{"compound": "Ga5As3Se3", "space_group": "Pmm2, No. 25", "method": "PET-OMAD-S (machine-learned potential)", "shear modulus (Hill average) [GPa]": 26.22, "Young's modulus (Hill average) [GPa]": 65.66, "Poisson's ratio (Hill average)": 0.252, "longitudinal speed of sound in a polycrystal [km/s]": 3.919, "transverse speed of sound in a polycrystal [km/s]": 2.256, "elastic Debye temperature [K]": 259.5}
{"compound": "TiTaMo4", "space_group": "Cmmm, No. 65", "method": "PET-MAD-S 1.6 (machine-learned potential)", "shear modulus (Hill average) [GPa]": 89.11, "Young's modulus (Hill average) [GPa]": 229.2, "Poisson's ratio (Hill average)": 0.286, "longitudinal speed of sound in a polycrystal [km/s]": 5.328, "transverse speed of sound in a polycrystal [km/s]": 2.917, "elastic Debye temperature [K]": 382.8}